Computed values

compound	system	functional	remark	result
Cp adsorbed on Si-terminated TaSi2(10-12) precovered with 15.7 Si per nm²	supercell area of 1.53 nm²	rev-vdW-DF2	the layer has a lower arrangement that the search missed; the layer is metastable	smallest bond length between C of the adsorbate and Si of the surface 1.95 Å; longest C-C bond length in the adsorbate 1.58 Å
CH3C(CH2)(CH3)N adsorbate on the silicon-terminated (110) face of Mo3Si already covered by 14.8 additional silicon atoms per square nanometer	supercell area of 1.35 nm²	rev-vdW-DF2	the surface itself rearranges; an adsorbed state may be short-lived; the layer has a lower arrangement that the search missed	smallest bond length between C of the adsorbate and Si of the surface 1.94 Å; smallest bond length between N of the adsorbate and Si of the surface 1.75 Å; longest C-C bond length in the adsorbate 1.56 Å; C–N bond distance in the adsorbate 1.51 Å
CCHCHCHCC adsorbed on Si-terminated tetragonal WSi2(112) precovered with 14.5 Si per nm²	1.24 nm² cell	rev-vdW-DF2	the surface itself rearranges; the layer rearranges into a higher form than its reference, and a lower one may exist; the search may have missed a lower arrangement of the layer	smallest bond length between C of the adsorbate and Si of the surface 1.85 Å; longest C-C bond length in the adsorbate 1.43 Å; maximum C–H bond distance in the adsorbate 1.10 Å
CH3 at Si-terminated MoSi2(112) (tetragonal polymorph) precovered by 9.7 CO per nm²	supercell area of 1.24 nm²	rev-vdW-DF2	the surface itself rearranges; the layer rearranges into a higher form than its reference, and a lower one may exist; an adsorbed state may be short-lived; the layer has a lower arrangement that the search missed; may include a further rebuilding of the surface	smallest bond length between C of the adsorbate and Si of the surface 1.90 Å; C–H bond distance in the adsorbate 1.10 Å